Simulation summary

Crystal; Case; Theory; Nearest-neighbour distance from the molecule's F to surface W [Å]; Minimum adsorbate–surface W–W distance [Å]; Height of the precursor W atom above the topmost heavy atom of the undisturbed layer [Å]; net molecular charge in the adsorbed state (Bader partitioning) [e]
bare W(110) surface; "WF6 adsorbed on a full inhibitor layer of bis(dimethylamino)dimethylsilane (bound by SiMe2(NMe2)2 → SiC4H12N* + C2H6N*; 1.3 per nm²), less one molecule per cell,, 1.48 nm² surface unit cell"; r2SCAN+rVV10; 2.07; 2.57; -1.4; -1.89